DFT results

a free-standing (111) film of 8 cation layers cut from monoclinic (P21/c) Hf0.5Zr0.5O2, Hf and Zr in alternate planes, with 4 H2O taken up on each face per 49 Å² cell; r²SCAN+rVV10 (remark: not checked against measurements; sensitive to the arrangement of H; the k-mesh can miss a band edge); electron affinity (from the bulk band edge, face with the higher vacuum level): 2.17 eV; electron affinity (from the bulk band edge, face with the lower vacuum level): 2.03 eV
a free-standing (111) film of 2 cation layers cut from polar orthorhombic (Pca21) ZrO2, polar axis c, with 1 × (F⁻ added on the positive face and O replaced by F on the negative face) per 46 Å² cell; one-shot HSE06 on r²SCAN+rVV10 orbitals and geometries (remark: not checked against measurements; the k-mesh can miss a band edge); electron affinity (from the bulk band edge, polarization's positive face): 2.92 eV; electron affinity (from the bulk band edge, polarization's negative face): 2.35 eV
free-standing (001) slab of monoclinic (P21/c) HfO2 with 6 cation layers, 1 HCl(ads) per side per cell, cell area 26 Å²; HSE06 on r²SCAN+rVV10 geometries (remark: not checked against measurements; sensitive to the arrangement of H; the k-mesh can miss a band edge); electron affinity (from the bulk band edge, mean of both faces): 2.99 eV